{"formula": "TiAl2MgO6", "sg": "R3, #146", "case": "-1.2% uniaxial strain along [0001]", "xc": "HSE06", "lowest q = 0 optical phonon frequency ν_opt (minus sign if imaginary) [cm-1]": 253.8}
{"formula": "Zn2CdMgS4", "sg": "P-42m, #111", "case": "-1% biaxial strain in the (001) plane", "xc": "LDA", "cell volume per atom [Å^3/atom]": 20.5}
{"formula": "InNbO4", "sg": "P2/c", "xc": "PBEsol", "lowest q = 0 optical phonon frequency ν_opt (minus sign if imaginary) [cm-1]": 115.1, "κl,avg (300 K) [W/(m K)]": 8.939, "average lattice thermal conductivity of the isotopically pure crystal at 300 K [W/(m K)]": 8.945}
{"formula": "TiIrPtAu", "sg": "Pmmm", "case": "on the lattice of TiIrPtNi", "xc": "PBEsol", "DOS near EF (about ±0.2 eV) [states/eV per atom]": 0.393, "mean Fermi velocity ⟨vF⟩ [10⁵ m/s]": 3.055}
{"formula": "Cs3Bi3Te2SSe3", "sg": "Cm", "xc": "PBEsol+D3", "calculated direct band gap [eV]": 1.015}
{"formula": "BaSr5Ni2O8", "sg": "C2", "xc": "r2SCAN", "remark": "doubtful", "hole effective mass (harmonic mean over directions) [m_e]": 6.541}
{"formula": "ruthenium metal (Ru)", "case": "-1.5% uniaxial strain along [11-20]", "xc": "PBEsol", "DOS near EF (about ±0.2 eV) [states/eV per atom]": 0.778, "mean Fermi velocity ⟨vF⟩ [10⁵ m/s]": 6.707, "longitudinal stress in uniaxial tension (+) or compression (−) [GPa]": -8.834}
{"formula": "Hg3ZnSe4", "sg": "I-42m", "xc": "r2SCAN+rVV10+SOC", "cell volume per atom [Å^3/atom]": 26.9}
{"formula": "Y3RuAl3Si2", "sg": "P-62m", "xc": "PBEsol", "K0 [GPa]": 102}
{"formula": "Ga5InSb4As2", "sg": "P1, #1", "xc": "PBEsol", "enthalpy of formation [eV/atom]": -0.15}
{"formula": "delafossite YCuO2", "sg": "R-3m", "case": "+2.4% biaxial strain in the (0001) plane", "xc": "PBEsol", "E(ε) − E(0) [meV per atom]": 9.734, "mean biaxial stress (tension positive) [GPa]": 4.375}
{"formula": "AuLi4", "sg": "I4/mmm", "case": "on the lattice of AuMg4", "xc": "HSE06", "remark": "doubtful: it relaxed to a cell whose proportions differ from the given one's by over 8%", "calculated E_gap [eV]": 0.00}
{"formula": "CdI2-type silicon disulfide", "case": "+1% uniaxial strain along [11-20]", "xc": "PBEsol+D3(BJ)", "E(ε) − E(0) [meV per atom]": 1.090, "longitudinal stress in uniaxial tension (+) or compression (−) [GPa]": 2.030}
{"formula": "RuTlLiH6", "sg": "P312, #149", "xc": "PBEsol", "K0 [GPa]": 40}
{"formula": "Al4PdRu3", "sg": "Im-3m, #229", "xc": "r2SCAN", "density [g/cc]": 8.032, "average distance from each atom to its closest neighbor [Å]": 2.590, "cell parameter a [Å]": 5.982, "average distance from Pd to its 8 nearest neighbors [Å]": 2.590, "average distance from Ru to its 8 nearest neighbors [Å]": 2.590}
{"formula": "CuPd2Fe", "sg": "P4/mmm, #123", "case": "-1.5% uniaxial strain along [001]", "xc": "r2SCAN", "DOS near EF (about ±0.2 eV) [states/eV per atom]": 0.593, "mean Fermi velocity ⟨vF⟩ [10⁵ m/s]": 4.814, "spin polarization P close to the Fermi level [%]": -59.50, "maximum site-projected spin moment [Bohr magnetons]": 3.377}
{"formula": "Li3BiS4", "sg": "I-42m", "xc": "r2SCAN", "cell volume per atom [Å^3/atom]": 22.4}
{"formula": "Zr4SiC2Sb", "sg": "P-6m2", "xc": "MACE-MPA-0 (machine-learned potential)", "Hill shear modulus [GPa]": 81.54, "E_VRH [GPa]": 207.6, "elastic constant C11 [GPa]": 244.7, "elastic constant C12 [GPa]": 96.56, "elastic constant C13 [GPa]": 108.6, "elastic constant C33 [GPa]": 255.9}
{"formula": "Al3PAs2", "sg": "P3m1", "case": "at 6 GPa", "xc": "HSE06", "calculated direct band gap [eV]": 3.300}
{"formula": "ordered In0.25Al0.75As", "sg": "P3m1, #156", "xc": "PET-OMAD-S (machine-learned potential)", "enthalpy of formation [eV/atom]": -0.35}
{"formula": "ordered Mg0.25Cd0.25Zn0.5", "sg": "Cmmm, #65", "xc": "PBEsol", "DOS near EF (about ±0.2 eV) [states/eV per atom]": 0.345, "Hill shear modulus [GPa]": 16.56, "E_VRH [GPa]": 45.53, "Drude plasma energy ħω_p averaged over directions [eV]": 9.576, "product of resistivity and electron mean free path, averaged over directions [10⁻¹⁶ Ω m²]": 7.349, "ν_VRH": 0.375}
{"formula": "Cd3SeC3", "sg": "P-6m2, #187", "xc": "SevenNet-l3i5 (machine-learned potential)", "remark": "without LO-TO splitting", "highest phonon wavenumber at q = 0 (without LO–TO splitting) [cm-1]": 1632}
{"formula": "hafnium disulphide (HfS2)", "sg": "C2/m, #12", "xc": "r2SCAN+D3(BJ)-ATM", "average ε∞": 8.413, "orientationally averaged refractive index in the long-wavelength limit": 2.901, "experiment": "HfS2 (CdI2 type, P-3m1): electronic permittivity = 6.2 (in the basal plane, 298 K, infrared reflectance); HfS2 (P-3m1): refractive index = 2.49"}
{"formula": "V2GaInAs4", "sg": "Amm2, #38", "xc": "PBEsol", "DOS near EF (about ±0.4 eV) [states/eV per atom]": 0.583, "spin polarization P close to the Fermi level [%]": 75.96, "Hill shear modulus [GPa]": 13.29, "E_VRH [GPa]": 37.20, "maximum phonon frequency at Γ (simulation cell) [cm-1]": 307.2, "maximum site-projected spin moment [Bohr magnetons]": 1.740}